DFT results

Ca5Mn2O8 [Immm] was studied in r²SCAN+U, where its net moment equals 0.00 μB/atom. LiCaH3 [Pm-3m] was studied in r²SCAN+rVV10, where its net moment equals 0.00 μB/atom. Within r²SCAN+U, Al2CrVO6 [R3] is found to have a net moment of 0.50 μB/atom. Within r²SCAN+rVV10, RbInBr2 [Pnma] is found to have a net moment of 0.00 μB/atom. Within r2SCAN, LiFe2P2 [P-4m2] is found to have a net moment of 0.00 μB/atom. Within r²SCAN+rVV10, Ba2BiO3I [P2/m] is found to have a net moment of 0.00 μB/atom. Na2MgGe5 [P1] was studied in r2SCAN, where its net moment equals 0.00 μB/atom. La2SiAs3 [Ibam] was studied in r2SCAN, where its net moment equals 0.00 μB/atom.